At the r²SCAN + harmonic transition-state theory level, a normal As-As bond close to the interface between Al2O3 and the As-terminated In0.5Ga0.5As(001) surface (1.2 Å into the In0.5Ga0.5As from interface 1, the upper As-terminated (001) face of In0.5Ga0.5As against Al2O3, total charge 0, reaction: among the atoms of As-As + NH3, a step that breaks As-Al, O-Al and N-H and forms As-H) (remark: one path at one site in one model; a more direct path may be much lower; the products have a lower arrangement; only H's modes are counted; no tunnelling; not checked against measurements) shows a H/D KIE for the reverse step at 125 °C of 2.2 and a H/D KIE for the reverse step at 400 °C of 1.8.